cubic CuAgRhRu [F-43m] (in the RuRhAgAl lattice) was studied in DFT (PBEsol), where its average nearest-neighbour interatomic distance equals 2.644 Å and its mean distance between the copper site and the 8 closest atoms equals 2.644 Å.

Within DFT (PBEsol), CuAl3 [I4/mmm] (on the lattice of TiAl3) is found to have an average nearest-neighbour interatomic distance of 2.697 Å and a mean distance between the copper site and the 12 closest atoms of 2.808 Å.